- monoclinic Sr2SI2 (C2/m): r²SCAN+D3(BJ) Voigt–Reuss–Hill shear modulus 10.42 GPa, VRH Young's modulus 26.43 GPa, ν_VRH 0.268, C11 44.51 GPa, C12 12.76 GPa, C13 9.41 GPa
- ZrGeO4 (I41/amd): rigid-ion Morse (force field) Voigt–Reuss–Hill shear modulus 73.34 GPa, VRH Young's modulus 199.2 GPa, C11 426.8 GPa, C12 164.8 GPa, C13 132.4 GPa, C33 394.1 GPa
- MnNiCo6B4 (Amm2): MACE-MPA-0 (machine-learned potential) Voigt–Reuss–Hill shear modulus 117.4 GPa, VRH Young's modulus 296.1 GPa, maximum phonon frequency at Γ (simulation cell) 521.4 cm⁻¹, mixing energy relative to MnCo3B2 and NiCo3B2 in the Fmm2 structure 2.338 meV per atom, ν_VRH 0.260, aggregate compressional wave velocity V_P 6.665 km s⁻¹
- monoclinic Fe5Ga (C2/m): MACE-MPA-0 (machine-learned potential) Voigt–Reuss–Hill shear modulus 78.06 GPa, VRH Young's modulus 204.7 GPa, ν_VRH 0.311, aggregate compressional wave velocity V_P 5.995 km s⁻¹, transverse sound velocity v_t of the polycrystalline aggregate 3.139 km s⁻¹, Debye temperature (elastic) 454.2 K
- monoclinic Mg3LuSc2N3O3 (C2/m): SevenNet-l3i5 (machine-learned potential) Voigt–Reuss–Hill shear modulus 113.6 GPa, VRH Young's modulus 277.1 GPa, maximum phonon frequency at Γ (simulation cell) 614.5 cm⁻¹, mixing energy relative to MgScNO and MgLuNO in the P4/mmm structure 3.919 meV per atom, ν_VRH 0.220, aggregate compressional wave velocity V_P 7.723 km s⁻¹
- orthorhombic Ba3CaSe4 (Cmmm): PET-MAD-S 1.6 (machine-learned potential) Voigt–Reuss–Hill shear modulus 26.24 GPa, VRH Young's modulus 65.09 GPa, ν_VRH 0.240, aggregate compressional wave velocity V_P 4.041 km s⁻¹, transverse sound velocity v_t of the polycrystalline aggregate 2.362 km s⁻¹, Debye temperature (elastic) 241.0 K
- rhombohedral Sc4RhNi2 (R-3m): SevenNet-l3i5 (machine-learned potential) Voigt–Reuss–Hill shear modulus 20.83 GPa, VRH Young's modulus 58.09 GPa, C11 118.2 GPa, C12 85.20 GPa, C13 78.12 GPa, C33 107.2 GPa
- tetragonal CaRhNiSi2 (I-4m2): MACE-MPA-0 (machine-learned potential) Voigt–Reuss–Hill shear modulus 48.75 GPa, VRH Young's modulus 124.7 GPa, C11 156.0 GPa, C12 55.12 GPa, C13 68.75 GPa, C33 147.8 GPa
- orthorhombic BeZnSe2 (Pmc2_1): r²SCAN Voigt–Reuss–Hill shear modulus 40.34 GPa, VRH Young's modulus 102.2 GPa, ν_VRH 0.266, aggregate compressional wave velocity V_P 5.098 km s⁻¹, transverse sound velocity v_t of the polycrystalline aggregate 2.878 km s⁻¹, Debye temperature (elastic) 352.3 K
- orthorhombic Hf3Co2CuAu2 (Ama2): PET-OMat-S (machine-learned potential) Voigt–Reuss–Hill shear modulus 54.57 GPa, VRH Young's modulus 145.8 GPa, maximum phonon frequency at Γ (simulation cell) 213.3 cm⁻¹, mixing energy relative to Hf3Co2Au3 and Hf3Co2Cu3 in the P-62m structure -7.984 meV per atom, ν_VRH 0.336, aggregate compressional wave velocity V_P 3.980 km s⁻¹
- chalcopyrite ZnSiSb2: PET-OMAD-S (machine-learned potential) Voigt–Reuss–Hill shear modulus 30.47 GPa, VRH Young's modulus 76.41 GPa, C11 79.24 GPa, C12 37.82 GPa, C13 38.38 GPa, C33 78.16 GPa
- orthorhombic Ti4Au4AlIn3 (Imm2): SevenNet-0 (machine-learned potential) Voigt–Reuss–Hill shear modulus 23.53 GPa, VRH Young's modulus 66.46 GPa, maximum phonon frequency at Γ (simulation cell) 268.5 cm⁻¹, mixing energy relative to TiAuAl and TiAuIn in the P63/mmc structure -7.067 meV per atom, ν_VRH 0.412, aggregate compressional wave velocity V_P 3.894 km s⁻¹
- rhombohedral LiLuSe2 (R-3m): GGA-PBEsol Voigt–Reuss–Hill shear modulus 30.98 GPa, VRH Young's modulus 76.25 GPa, C11 106.7 GPa, C12 26.91 GPa, C13 22.74 GPa, C33 73.59 GPa
- orthorhombic InAl2BP4 (Amm2): r²SCAN Voigt–Reuss–Hill shear modulus 52.09 GPa, VRH Young's modulus 130.7 GPa, ν_VRH 0.255, empirically predicted hardness H_V 7.866 GPa, aggregate compressional wave velocity V_P 6.982 km s⁻¹, transverse sound velocity v_t of the polycrystalline aggregate 4.006 km s⁻¹
- NaCl-type CdS: HSE06 Voigt–Reuss–Hill shear modulus 37.70 GPa, VRH Young's modulus 97.89 GPa, C11 132.5 GPa, C12 55.06 GPa, C44 37.05 GPa, ν_VRH 0.298 [observed: CdS (P63mc): shear modulus 15 GPa; CdS (hexagonal, P63mc): Young's modulus 42 GPa (polycrystal, 293 K), Poisson's ratio 0.38 (polycrystal, 293 K)]
- triclinic Ta3NbP8 (P1): MACE-MPA-0 (machine-learned potential) Voigt–Reuss–Hill shear modulus 75.23 GPa, VRH Young's modulus 194.1 GPa, maximum phonon frequency at Γ (simulation cell) 361.4 cm⁻¹, mixing energy relative to NbP2 and TaP2 in the C2/m structure -5.057 meV per atom, ν_VRH 0.290, aggregate compressional wave velocity V_P 5.766 km s⁻¹
- trigonal MgAuP (P3m1): MACE-MPA-0 (machine-learned potential) Voigt–Reuss–Hill shear modulus 16.52 GPa, VRH Young's modulus 46.00 GPa, C11 106.2 GPa, C12 72.84 GPa, C13 41.36 GPa, C33 120.7 GPa
- SrZnGa3 (Fmm2): PET-OMat-S (machine-learned potential) Voigt–Reuss–Hill shear modulus 19.37 GPa, VRH Young's modulus 50.54 GPa, ν_VRH 0.304, aggregate compressional wave velocity V_P 3.502 km s⁻¹, transverse sound velocity v_t of the polycrystalline aggregate 1.858 km s⁻¹, Debye temperature (elastic) 222.6 K
- tetragonal Y2O2BrI (P4mm): LDA Voigt–Reuss–Hill shear modulus 28.28 GPa, VRH Young's modulus 68.81 GPa, C11 152.8 GPa, C12 35.35 GPa, C13 17.82 GPa
- rhombohedral NiGaO3 (R-3): PET-OMat-S (machine-learned potential) Voigt–Reuss–Hill shear modulus 71.31 GPa, VRH Young's modulus 185.8 GPa, ν_VRH 0.303, aggregate compressional wave velocity V_P 6.514 km s⁻¹, transverse sound velocity v_t of the polycrystalline aggregate 3.462 km s⁻¹, Debye temperature (elastic) 537.3 K
- monoclinic InSbSe (Cm): PET-OMat-S+D3(BJ) (machine-learned potential) Voigt–Reuss–Hill shear modulus 10.67 GPa, VRH Young's modulus 27.23 GPa, ν_VRH 0.276
- monoclinic W3Ta2MoAl2 (Pm): GGA-PBEsol Voigt–Reuss–Hill shear modulus 128.0 GPa, VRH Young's modulus 325.2 GPa, maximum phonon frequency at Γ (simulation cell) 338.7 cm⁻¹, mixing energy relative to W3Mo3Al2 and W3Ta3Al2 in the Pmm2 structure -26.75 meV per atom, ν_VRH 0.271, aggregate compressional wave velocity V_P 5.385 km s⁻¹
- Ni2AgAl3 (P3m1): EAM (force field) (remark: doubtful: it relaxed to a cell whose proportions differ from the given one's by over 8%) Voigt–Reuss–Hill shear modulus 37.39 GPa, VRH Young's modulus 100.2 GPa, C11 160.7 GPa, C12 79.27 GPa, C13 70.03 GPa, C33 174.0 GPa
- tetragonal Ti3MnFe2 (P4/mmm): SevenNet-l3i5 (machine-learned potential) Voigt–Reuss–Hill shear modulus 55.68 GPa, VRH Young's modulus 153.9 GPa, C11 338.1 GPa, C12 164.3 GPa, C13 154.2 GPa, C33 338.1 GPa